Simulation summary

According to r2SCAN meta-GGA, the (010) facet of monoclinic Ir8As23P (Pm) has a surface energy of 1.2 J/m2. At the r2SCAN meta-GGA level, the (221) surface of Ga2AlAsTe3 (Cm) shows a surface energy of 0.5 J/m2. At the r2SCAN meta-GGA level, the (100) surface of NaAsS2 (P21/c) (another cut) shows a surface energy of 0.6 J/m2. At the r2SCAN meta-GGA level, the (100) facet of cubic vanadium nickel nitride (V4Ni2N) (Fd-3m) shows a surface energy of 3.1 J/m2. According to r2SCAN meta-GGA, the (10-12) facet of hexagonal strontium nickel germanide (SrNi3Ge2) (P6_3/mmc) (no spin) has a surface energy of 1.3 J/m2. According to r2SCAN meta-GGA, the (10-14) facet of rhombohedral Y2CTe (R-3m) has a surface energy of 0.6 J/m2. According to r2SCAN meta-GGA, the (11-21) facet of hexagonal intermetallic GdPtSn (P-62m) has a surface energy of 1.1 J/m2. At the r2SCAN meta-GGA level, the (10-11) facet of rhombohedral intermetallic Hf2ZnAl3 (R-3m) shows a surface energy of 1.8 J/m2. According to r2SCAN meta-GGA, the (331) surface of Y16Rh15Cd (Fm-3m) has a surface energy of 1.4 J/m2. At the r2SCAN meta-GGA level, the (301) facet of tetragonal intermetallic Th2ScGa2 (P4/mbm) shows a surface energy of 1.4 J/m2. According to r2SCAN meta-GGA, the (011) surface of Hf24Si15Sb (Imm2) has a surface energy of 2.1 J/m2. At the r2SCAN meta-GGA level, the (101) surface of VO(SeO3) (P21/c) shows a surface energy of 0.3 J/m2. According to r2SCAN meta-GGA, the (101) surface of Fe5Ir (Cmmm) has a surface energy of 2.6 J/m2. At the r2SCAN meta-GGA level, the (10-1) facet of monoclinic Ba2NbO9P2F (P2_1) shows a surface energy of 0.5 J/m2. At the r2SCAN meta-GGA level, the (101) facet of tetragonal intermetallic Pd2Ag (I4/mmm) shows a surface energy of 1.5 J/m2. At the r2SCAN+rVV10 level, the (310) surface of Nb5Ge3 (I4/mcm) shows a surface energy of 2.5 J/m2. At the r2SCAN+rVV10 level, the (10-12) facet of trigonal intermetallic Y2Ag2InSn (P3m1) shows a surface energy of 1.2 J/m2. At the r2SCAN meta-GGA level, the (012) facet of triclinic Cd8Mg7CaTe4Se12 (P1) shows a surface energy of 0.4 J/m2. According to r2SCAN meta-GGA, the (101) facet of orthorhombic Ni3O5B (Pbam) has a surface energy of 1.3 J/m2. At the r2SCAN meta-GGA level, the (20-1) facet of monoclinic GaBa2GeP (P2_1/m) shows a surface energy of 0.4 J/m2. According to r2SCAN meta-GGA, the (10-10) facet of hexagonal hafnium telluride (Hf3Te4) (P6_3/m) has a surface energy of 0.6 J/m2. According to r2SCAN meta-GGA, the (001) surface of PrNiGe2 (Cmcm) (no spin) has a surface energy of 1.1 J/m2. At the r2SCAN+rVV10 level, the (10-11) facet of rhombohedral Bi2AsS (R-3m) shows a surface energy of 0.3 J/m2. According to r2SCAN meta-GGA, the (100) facet of cubic lithium neodymium molybdenum oxide (Li3Nd3Mo2O12) (Ia-3d) has a surface energy of 1.2 J/m2.